At the DFT (LDA) level, Sc2In3Ga3N8 (scandium indium gallium nitride) in P3m1 shows a calculated minimum vertical band gap of 0.658 eV.
At the DFT (LDA) level, In3Ga5Se5S3 in P3m1 (+1.5% (0001) biaxial strain) shows a V/N of 24.3 A^3/atom.
At the MS-B86bl level, InAl2P2Bi in Cm shows a formation energy per atom of -0.26 eV per atom.
At the r2SCAN+D3(BJ) level, V2Sn3S7Se3 in P3m1 shows a density of electronic states g(E) within roughly 0.4 eV on either side of the Fermi level of 0.305 states/eV per atom, a spin polarization around the Fermi energy of 75.79 % and a highest spin moment of any atom of 1.342 μ_B.